DFT results

Crystal  Space group  Theory  Atomic volume [A^3/atom]
monoclinic BaSiB2O6  P2_1/c  r²SCAN  11.4